Calculated properties

HSE06 ΔSCF on r2SCAN+rVV10 geometries gives a surface Hf atom (bonded to 7 O; 1.8 Å below the adsorbate-free surface's top heavy atom) beside reacted CF3COOH (split into C2F3O2 (on Hf) and H (on O)) on hydroxylated ($\bar{1}$11) surface of monoclinic HfO$_2$ with 2.3 terminal and 2.3 bridging OH groups per nm² (coverage 0.76 × 10¹⁴ cm⁻²) (remark: its lab check passed, but had no case like this; its calibration, in a metal, may not carry over; other products may be lower; less sure for a transition metal in a compound) a binding energy E$_b$ of the hafnium 4f7/2 level with respect to the vacuum level of the surface without adsorbates (calibrated to one measured line) of 21.50 eV.